Calculated properties

I-adsorbed Rh(111) (θ = 4.0 I/nm², initially adsorbate-free surface), removal of one surface atom as Rh(g), 0.75 nm² surface cell / RPBE//r²SCAN+rVV10 (remark: not checked against measurements; an upper bound; r2SCAN+rVV10's magnetism here may be an artefact) / energy required for removal at the least strongly held site found, any ligands being taken from the surface: 5.94 eV